First-principles data

Calculations on GeO5SrZr (C2/c) with DD-r2SCANH with spin-orbit coupling yield an energy by which the lowest direct gap exceeds the band gap with the DD-r2SCANH functional of 0.00 eV.

Calculations on BeCu2S4Sn (I-4) with r2SCAN+rVV10 yield a shear modulus of 37 GPa and a tensile modulus of 98 GPa.

Calculations on the neutral O vacancy (VO) in MoO4Sn (I41md) (under oxygen-rich conditions) with r2SCAN meta-GGA yield a formation energy of 4.48 eV.

Calculations on C2Lu3Pb (P63/mmc) with r2SCAN, for its lowest face yield an E_surf of 1.03 J/m2 and a Φ of 3.96 eV.